Simulation summary

| formula | system | method | remark | result |
|---|---|---|---|---|
| Ga-As bond-breaking step in wet etching of GaAs (modeled by the Ga(OH)2(H2O)-AsH2 cluster) by liquid water | 1 extra explicit H2O, pure water, hydrolysis | ωB97M-V/SMD//B3LYP-D4 | this method missed its lab check; includes the metal's uptake of water; the metal may hold too few waters | ΔG of TS2 relative to the separated reactants (Ga–O formation and Ga–As cleavage, 25 °C) 45.9 kJ/mol |
| unsupported (110) slab of rutile GeO2 (space group P42/mnm) containing 4 cation layers | 2×1 supercell of 36 Å², on each face 1 O sites each replaced by 2 Cl | r²SCAN+rVV10 | not checked against measurements | ⟨d_bond⟩ in cation layer 1 from the surface (both faces averaged) 1.931 Å; ⟨d_bond⟩ in cation layer 2 from the surface (both faces averaged) 1.887 Å |